Computed values

Sr3Au2Ge2 (C2/m), (001) surface, 21.7 Å film | optPBE-vdW | work function: 3.2 eV
NbRhPt$_3$ (Cmcm), (001) surface, 7.7 Å film | GGA-PBEsol | work function: 5.1 eV